formula, functional, valence offset (film less substrate) [eV], conduction offset (film less substrate) [eV]
cubic CeO₂(111)/wurtz-kesterite Ag₂ZnSiS₄(010), r2SCAN+rVV10 with HSE06 band edges, -1.63, -1.13
cubic SrZrO₃(100)/cubic HfPdSn(100), r2SCAN+rVV10 with HSE06 band edges, -3.27, 0.997
"orthorhombic GeS(001)/SiO₂(001) [I4̄2d], lattice match 2", r2SCAN+rVV10 with HSE06 band edges, 4.77, -1.37
rhombohedral CsGeI₃(112̄0)/tetragonal BaTiO₃(100), r2SCAN+rVV10 with HSE06 band edges, 1.73, -0.486
C-type Lu₂O₃(110)/cubic CaS(100), r2SCAN+rVV10 with HSE06 band edges, -1.28, 1.04
orthorhombic Sr₃GeO(100)/C-type Lu₂O₃(110), r2SCAN+rVV10 with HSE06 band edges, 4.23, -0.825
"rhombohedral AlF₃(112̄0)/cubic Lu₂Ti₂O₇(110), lattice match 2", r2SCAN+rVV10 with HSE06 band edges, -3.18, 3.30
"tetragonal LaOF(100)/cubic SrTiO₃(110), lattice match 3", r2SCAN+rVV10 with HSE06 band edges, 0.331, 3.39
"trigonal CaCd₂P₂(0001)/enargite-type Cu₃PSe₄(010), lattice match 2", r2SCAN+rVV10 with HSE06 band edges, 0.490, 1.04
P-3m1 SrMg2As2(10-11) on Pmn21 Cu2CdSiSe4(010), r2SCAN+rVV10 with HSE06 band edges, 0.897, 1.18
orthorhombic Sb₂S₃(100)/cubic InSb(110), r2SCAN+rVV10 with HSE06 band edges, -1.03, 0.662
I-42d AgGaSe2(101) on Cmce Ba2PdF6(100), r2SCAN+rVV10 with HSE06 band edges, 2.91, 0.272
zircon-type CaCrO₄(110)/orthorhombic LaYO₃(110), r2SCAN+rVV10 with HSE06 band edges, -1.66, -4.45
P-3m1 SrMg2Bi2(0001) on I-42d CdSiAs2(110), r2SCAN+rVV10 with HSE06 band edges, 0.742, -0.147
monoclinic SrBi₂O₄(100)/antifluorite Na₂O(110), r2SCAN+rVV10 with HSE06 band edges, -0.252, -0.310
monoclinic HfS₃(001)/rock-salt LiF(100), r2SCAN+rVV10 with HSE06 band edges, 2.80, -7.11